First-principles data

Formula  Symmetry  Case  Theory  Remark  Result
Cu (copper)  Fm3̄m, cubic  (111) facet, 12.6 Å thick  PBEsol+D3  -  density of states within about 0.2 eV of the Fermi level 0.292 states/eV per atom
InTl  R3̄m, rhombohedral  -  DFT (PBE)  -  density of states within about 0.2 eV of the Fermi level 0.508 states/eV per atom; mean Fermi velocity 11.30 10⁵ m/s
WTa  Cmmm, orthorhombic  (100) facet, 6.4 Å thick  DFT-LDA  -  density of states within about 0.2 eV of the Fermi level 1.568 states/eV per atom
CaBi2  Cmcm  -  DFT (PBEsol)  -  density of states within about 0.2 eV of the Fermi level 0.377 states/eV per atom
Mo₃W₂Nb  C2/m, monoclinic  -  r2SCAN meta-GGA  -  density of states within about 0.2 eV of the Fermi level 0.452 states/eV per atom
L12 Au₃Cu  -  (111) facet, 4.6 Å thick  r2SCAN meta-GGA  doubtful  density of states within about 0.2 eV of the Fermi level 0.218 states/eV per atom
β-lithium aluminide  Fd3̄m, cubic  -  DFT (PBEsol)  -  density of states within about 0.2 eV of the Fermi level 0.179 states/eV per atom; mean Fermi velocity 5.509 10⁵ m/s
ScMg₂  P6₃/mmc, hexagonal  (101̄0) facet, 8.3 Å thick  DFT (PBEsol)  -  density of states within about 0.2 eV of the Fermi level 1.245 states/eV per atom
PtIrSi₂  P2₁/m, monoclinic  (010) facet, 3.6 Å thick  r2SCAN meta-GGA  -  density of states within about 0.2 eV of the Fermi level 0.471 states/eV per atom
δ-tungsten mononitride  -  (112̄0) facet, 5.7 Å thick  DFT (PBE)  doubtful  density of states within about 0.2 eV of the Fermi level 0.345 states/eV per atom
Al₅Ga  C2/m, monoclinic  (100) facet, 12.1 Å thick  DFT (PBE)  doubtful: the k-mesh, or the interpolation on it, may be too coarse  density of states within about 0.2 eV of the Fermi level 0.402 states/eV per atom
β-MnNi  -  -  DFT (PBEsol)  -  density of states within about 0.2 eV of the Fermi level 0.800 states/eV per atom; spin polarisation near the Fermi level -63.22 %; largest spin moment on one atom 3.323 μB
NbMn  R-3m  (10-10) surface, 6.0 Å film  revPBE  doubtful  density of states within about 0.2 eV of the Fermi level 1.240 states/eV per atom
KHg2  Imma  -  r2SCAN+D3(BJ)  -  density of states within about 0.2 eV of the Fermi level 0.504 states/eV per atom
Cu₂Ni  -  thin film exposing the (010) face, ≈11-Å-thick layer  r2SCAN meta-GGA  -  density of states within about 0.2 eV of the Fermi level 0.695 states/eV per atom
TiSi₂ (titanium disilicide)  -  thin film exposing the (001) face, ~7 Å thick, outermost Si replaced by W  DFT (PBEsol)  -  density of states within about 0.2 eV of the Fermi level 0.710 states/eV per atom
delta2-molybdenum mononitride  -  -  optB88-vdW  -  density of states within about 0.2 eV of the Fermi level 0.825 states/eV per atom; mean Fermi velocity 3.528 10⁵ m/s
Ti₂ZrN₃  I4/mmm, tetragonal  (110) facet, 6.5 Å thick  DFT-LDA  -  density of states within about 0.2 eV of the Fermi level 0.391 states/eV per atom
Co₄ZrCaSi₄  C2/m, monoclinic  (010) facet, 7.6 Å thick  r2SCAN meta-GGA  -  density of states within about 0.2 eV of the Fermi level 0.619 states/eV per atom
RuNi  R-3m  (10-10) surface, 4.5 Å film  DFT (PBE)  -  density of states within about 0.2 eV of the Fermi level 2.029 states/eV per atom
MnRuO₄  Cmmm, orthorhombic  -  DFT (PBE)  doubtful  density of states within about 0.2 eV of the Fermi level 0.494 states/eV per atom; spin polarisation near the Fermi level 28.65 %; largest spin moment on one atom 2.613 μB
hcp elemental ruthenium  -  -  PW91  -  density of states within about 0.2 eV of the Fermi level 0.805 states/eV per atom
Ge₂Si  I4/mmm, tetragonal  freestanding sheet, 2L  r2SCAN meta-GGA  doubtful  density of states within about 0.2 eV of the Fermi level 0.337 states/eV per atom
Al₅Cu  -  thin film exposing the (001) face, thickness ≈ 13 Å, indexed as {111} in the underlying cubic cell, Mg substituted for the outermost Al  DFT-LDA  doubtful  density of states within about 0.2 eV of the Fermi level 0.361 states/eV per atom
Si₃C₂Sn  P3m1, trigonal  (112̄0) facet, 3.5 Å thick  rev-vdW-DF2  -  density of states within about 0.2 eV of the Fermi level 0.399 states/eV per atom
CoSc₃C₄  Immm, orthorhombic  (100) facet, 6.8 Å thick  DFT (PBEsol)  -  density of states within about 0.2 eV of the Fermi level 0.746 states/eV per atom
Nb₂CN  P3m1, trigonal  (112̄0) facet, 4.9 Å thick  DFT (PBE)  -  density of states within about 0.2 eV of the Fermi level 0.347 states/eV per atom
HfTi2V2N5  Immm  -  DFT (PBEsol)  -  density of states within about 0.2 eV of the Fermi level 0.625 states/eV per atom
WGeSi  Cmmm, orthorhombic  -  DFT (PBE)  -  density of states within about 0.2 eV of the Fermi level 0.196 states/eV per atom
NiAs-type vanadium monophosphide  -  (101̄0) facet, 10.7 Å thick  PW91  -  density of states within about 0.2 eV of the Fermi level 0.884 states/eV per atom
TiNbO₄  Cmmm, orthorhombic  (010) facet, 3.4 Å thick  r2SCAN meta-GGA  -  density of states within about 0.2 eV of the Fermi level 0.357 states/eV per atom
In₂PSb  P3m1, trigonal  -  DFT (PBEsol)  -  density of states within about 0.2 eV of the Fermi level 0.057 states/eV per atom